| Formula | Space group | Case | measured | Method | Remark | Result |
|---|---|---|---|---|---|---|
| Au$_4$Ti | I4/m | - | - | PBEsol | - | K$_0$ 178 GPa |
| Al4Zr2C5 | R-3m | Na substituting for Zr, 1 in 6 | - | r2SCAN | - | a 3.359 Å; c-axis length 40.88 Å; ⟨d⟩ from the doped site to its 6 NNs 2.499 Å; volume change per atom 0.631 % |
| C49 TiSi$_2$ | Cmcm | (110) surface plane, 17.0 Å thick film | TiSi2 (Fddd): work function = 3.95 eV | rev-vdW-DF2 | - | workfunction 3.62 eV |
| CoSi | P21/c | Mn substituting for Co, 1 in 16 | - | PBEsol | - | substitution energy E$_{sub}$ 0.66 eV |
| orthorhombic MgSiO$_3$ perovskite | - | Pb at the Si position (PbSi), 25% Pb substitution | undoped MgSiO3 (enstatite, Pbca): band gap = 8.8 eV (300 K, normal-incidence specular reflectance) | HSE06 | - | theoretical widest band gap in the vicinity of the Fermi level 3.690 eV; theoretical energy gap between occupied and unoccupied states 3.690 eV |
| AlAgO$_2$ | P6$_3$/mmc | Pt at the Ag position (PtAg), 1 of 8 replaced | - | PBEsol | doubtful | net spin magnetic moment per cell 0.251 μB; largest local magnetic moment (spin contribution) 0.095 μB |
| CuLaSrSe$_3$ | P2$_1$/m | (010) surface plane, 6.2 Å thick film | - | r2SCAN | - | electron affinity χ 2.99 eV |
| GaIn$_2$As$_3$ | C222$_1$ | (110) surface plane, 17.0 Å thick film | - | HSE06 | - | theoretical direct band gap 1.361 eV |
| Cd$_2$PbSeTe$_2$ | Cm | (010) surface plane, 9.0 Å thick film | - | HSE12s | - | IP 5.35 eV |
| Ni$_3$Fr$_2$Te$_4$ | Fmmm | (110) surface plane, 11.4 Å thick film | - | HISS | doubtful: it includes the strain energy of another functional's geometry | surface energy 0.62 J/m² |
| Ca3Mg4La | P4/mmm | neutral Mg vacancy (next to 4 Ca and 4 La), 32-atom cell, from the pure elements | - | HSE06 | doubtful: it includes the strain energy of another functional's geometry | formation energy E$_f$ 1.18 eV |
| CdRb$_2$K$_2$P$_2$ | R3m | - | - | SCAN+rVV10 | - | alloy formation enthalpy from the R-3m parent compounds Rb$_4$CdP$_2$ and K$_4$CdP$_2$ 6.917 meV/atom |
| Rh$_4$Ir$_5$ | I4/mmm | (001) surface plane, 7.6 Å thick film | - | r2SCAN | - | workfunction 5.43 eV |
| ZnNi$_3$Sc$_2$ | P6$_3$/mmc | (10-10) surface plane, 4.3 Å thick film | - | r2SCAN | - | density of states within about 0.2 eV of the Fermi energy 0.678 states/eV per atom |
| LiInSe2 | I41/amd | Cl substituting for Se, 1 in 16 | - | r2SCAN | - | substitution energy E$_{sub}$ -0.98 eV |
| NbSe$_2$IBr | P-1 | free-standing 2D crystal, 1 ML | - | rVV10 | doubtful | hole eff. mass (directional harmonic avg.) 1.509 m_0 |
| Co$_2$MnMo | P4/mmm | neutral H interstitial ($\mathrm{H_{i}}$), 32-atom simulation cell, with respect to the elemental phases | - | MACE-MPA-0 (machine-learned potential) | - | formation energy E$_f$ -0.26 eV |
| AlGa$_6$P$_6$As | R3m | neutral vacancy on the Ga sublattice (VGa) (site 4 of 6), supercell size: 42 atoms | - | r2SCAN | doubtful | theoretical widest band gap in the vicinity of the Fermi level 0.763 eV |
| FeTi$_2$ | I4/mmm | (001) surface plane, 9.4 Å thick film | - | r2SCAN+SOC | doubtful | surface energy 1.66 J/m² |
| SnSiS$_2$Te$_2$ | P2$_1$ | - | - | MS0 | doubtful: it includes the strain energy of another functional's geometry | alloy formation enthalpy from the P21/c parent compounds SiSTe and SnSTe -5.801 meV/atom |
| CoFe$_3$Mn | Cm | - | - | r2SCAN | doubtful | volume per atom 12.1 Å³ per atom |
| wurtzite-derived ZnSiN$_2$ | - | Au at the Si position (AuSi), 1 of 8 replaced | - | r2SCAN | - | substitution energy E$_{sub}$ 9.84 eV |
| Al$_5$W | P6$_3$22 | - | - | TPSS | - | density of states within about 0.4 eV of the Fermi energy 0.186 states/eV per atom |
| CdLiAgSiS$_4$ | I-4 | - | - | HSE06 | - | absorption edge at α = 10 μm⁻¹ 4.274 eV; optical reflectance for 589 nm light 14.94 %; RI at 589 nm 2.260; 589 nm extinction coefficient 0.000; RI at 193 nm 2.360; 193 nm extinction coefficient 1.189 |
| Co$_8$W | I4/mmm | (001) surface plane, 5.2 Å thick film | - | PBEsol | - | density of states within about 0.2 eV of the Fermi energy 1.586 states/eV per atom; spin polarization around the Fermi energy -72.11 %; largest local magnetic moment (spin contribution) 1.685 μB |
| Ga$_3$PtZr$_4$ | Pmm2 | neutral Ga self-interstitial ($\mathrm{Ga_{i}}$), supercell size: 32 atoms | - | r2SCAN | - | density of states within about 0.4 eV of the Fermi energy 0.604 states/eV per atom |
| Pt$_2$YSrP$_2$ | P-3m1 | - | - | r2SCAN+SOC | - | density of states within about 0.2 eV of the Fermi energy 0.213 states/eV per atom |
| Zn$_3$CdTe$_4$ | R3m | Ga at the Cd position (GaCd), 1 of 4 replaced | - | SevenNet-l3i5+D3(BJ) (machine-learned potential) | - | substitution energy E$_{sub}$ -0.07 eV |
| D019 Fe3Ge | P63/mmc | Mn substituting for Ge, 1 in 6 | - | BEEF-vdW | doubtful | density of states within about 0.4 eV of the Fermi energy 0.805 states/eV per atom; spin polarization around the Fermi energy -14.78 %; net spin magnetic moment per cell 33 μB; largest local magnetic moment (spin contribution) 3.056 μB |
| In3GaS4 | Cm | - | - | rev-vdW-DF2 | - | K$_0$ 30 GPa |
| Al$_5$CuY$_3$ | P-62m | (10-10) surface plane, 12.0 Å thick film | - | HSE06 | doubtful: it includes the strain energy of another functional's geometry | surface energy 1.37 J/m² |
| NiCo$_5$ | P-62m | (10-10) surface plane, 7.4 Å thick film | - | PBEsol | - | theoretical VBM–CBM gap 0.00 eV |